DFT results

| Compound | Space group | Case | Method | Result |
|---|---|---|---|---|
| Heusler NbRu2Al | - | - | PBEsol | density of states within about 0.4 eV of the Fermi energy 0.124 states/eV per atom |
| Ba2LuWO6 | P4/mmm, No. 123 | -1% uniaxial deformation along [100] | r²SCAN | density of states within about 0.2 eV of the Fermi energy 0.259 states/eV per atom; E_strained − E_unstrained 1.168 meV per atom; uniaxial tensile stress (negative in compression) -2.397 GPa |
| V4ZnSnC2 | P-6m2, No. 187 | - | PET-OMat-S (machine-learned potential) | bulk modulus B 144 GPa |
| Cs3AuGe4 | Pmmn, No. 59 | uniaxial strain ∥ [010]: -1.5%, transverse dimensions constant | r²SCAN | calculated band gap 1.09 eV |
| LaCr7O12 | Im-3, No. 204 | - | PBEsol | density 5.809 g/cm^3; avg. NN distance r_NN 1.975 Å; unit cell dimension a 7.351 Å; average Cr-site bond length (first coordination sphere) 1.949 Å |
| Sr4Sn3O10 | I4/mmm | +1.6% biaxial strain in the (100) plane | r2SCAN+rVV10 | m_h* (harmonic average over directions) 1.300 m_e |
| YSiO | R-3m, No. 166 | - | PBE0-1/3 | calculated direct band gap 2.579 eV; median photon energy hν for optical transitions 5.739 eV |
| Zr2TiS2Se4 | P3m1, No. 156 | (0001) biaxial strain, ε = -1% | r2SCAN+D3(BJ) | unit cell dimension a 3.635 Å; c-axis length 18.11 Å; density 4.888 g/cm^3; avg. NN distance r_NN 2.594 Å; shortest bond length from S to its first coordination sphere 2.556 Å; d_max from S to its first coordination shell 2.556 Å |